orthorhombic TaW3Si8 (010) surface in Cmmm, 3.9 Å film by LDA => density of states within about 0.2 eV of the Fermi level 0.975 states/eV per atom
MoWSi4 in Cmmm, (100) surface, 4.5 Å film by LDA => computed band gap 0.00 eV
monoclinic MgTiO3 in C2/m by LDA => mean electron mass 2.65 electron masses
Si2GeSn in R3m by LDA => density of states within about 0.4 eV of the Fermi level 0.101 states/eV per atom
SnGeSi8 in P1 by PET-OMAD-S (machine-learned potential) => bulk modulus 79 GPa
trigonal WCoAl (0001) surface in P3112, 6.4 Å film by PBEsol => surface energy 2.15 J/m²
tetragonal ordered Ni3Ge0.5Si0.5 in P4/mmm by PBE (remark: doubtful) => density of states within about 0.4 eV of the Fermi level 0.568 states/eV per atom
monoclinic ordered Mg0.5Zn0.5O in Cm, neutral Cu in an interstitial position, 32-atom cell, from the pure elements by PBE => defect formation energy 3.65 eV
tetragonal SrSnP in P4/nmm by r²SCAN => density of states within about 0.2 eV of the Fermi level 0.263 states/eV per atom
2H-WSSe, free-standing 2D crystal, 3 layers by PBE+D3(BJ) => cleavage energy 0.66 J/m²
monoclinic ScTaO4 in C2/c, neutral Ta vacancy defect, 24-atom cell by PBE => net spin moment of the cell 5 μB, largest spin moment on one atom 0.953 μB
NaLi3F4 in Pm-3m by PBE => density 2.528 g/cm³, mean distance to the nearest neighbour 2.143 Å, lattice constant a 4.285 Å, mean distance from Li to its 6 nearest neighbours 2.143 Å, mean distance from Na to its 6 nearest neighbours 2.143 Å